Calculated properties

Q: What does LAK on r2SCAN geometries give for an In atom (bonded to 5 O; 2.79 Å from the defect) at interstitial H (charge -1; as H on metal; nearest metals In at 1.9 Å, In at 2.1 Å, In at 2.8 Å, In at 2.8 Å and Zn at 2.9 Å) in InGaZnO4 in a low-density amorphous state at 4.75 g/cm³ (remark: such values missed their lab check, which had only other elements; a learned potential made the glass; the structure isn't a minimum in HSE06; usually not the lowest form at this charge; the sign means little, as η is near 1)?
A: The ¹¹⁵In NQCC (C_Q) is -142 MHz.